Computed values

According to PBEsol, a (10-11)-oriented CoCu surface in R-3m, No. 166 (4.3 Å slab) has a D(E) averaged from about 0.2 eV below to about 0.2 eV above E_F of 0.957 states/eV per atom, an electron spin polarization in an energy window around E_F of -64.21 % and a largest local spin magnetic moment μ_spin of 1.743 μB.
According to v2-sregTM, the (101) surface of MoCo3Al2 in P4/mmm (5.2 Å film) has a D(E) averaged from about 0.2 eV below to about 0.2 eV above E_F of 0.735 states/eV per atom.
At the PBEsol level, the (100) surface of Pt8Al in I4/mmm (16.5 Å film) shows a D(E) averaged from about 0.2 eV below to about 0.2 eV above E_F of 1.058 states/eV per atom.
At the BEEF-vdW level, a (110)-oriented YTi2Co3 surface in P4/mmm, No. 123 (10.5 Å slab) shows a D(E) averaged from about 0.2 eV below to about 0.2 eV above E_F of 0.955 states/eV per atom.
At the r2SCAN level, a (110)-oriented Ca3Mg4La surface in P4/mmm, No. 123 (13.8 Å slab) (remark: doubtful) shows a D(E) averaged from about 0.2 eV below to about 0.2 eV above E_F of 1.006 states/eV per atom.
At the HSE06 level, L10 FeNi shows a D(E) averaged from about 0.2 eV below to about 0.2 eV above E_F of 0.397 states/eV per atom, an electron spin polarization in an energy window around E_F of -51.78 % and a largest local spin magnetic moment μ_spin of 3.035 μB. In the lab, Fe0.5Ni0.5 (alloy, Fm-3m) shows an ordered moment of 2.6 μB (for Fe, neutron diffraction and magnetometry).
According to MS-B86bl, a (100)-oriented Cu8Sn surface in I4/mmm, No. 139 (7.8 Å slab) (remark: doubtful) has a D(E) averaged from about 0.2 eV below to about 0.2 eV above E_F of 0.332 states/eV per atom.
At the PBEsol level, a (11-20)-oriented BaAuSn surface in P-6m2, No. 187 (12.2 Å slab) shows a D(E) averaged from about 0.2 eV below to about 0.2 eV above E_F of 0.614 states/eV per atom.